Task: estimate the DFT (PBE) result for orthorhombic ordered Ga0.5Al0.5N in Pmn21, orthorhombic.
Answer: cell volume per atom 11 A^3/atom

Q: What does WC give for tetragonal lithium lutetium chloride Li2LuCl5 in I4/m, tetragonal (-1.5% uniaxial strain along [110]) (remark: doubtful)?
A: The m_e* is 1.11 mₑ.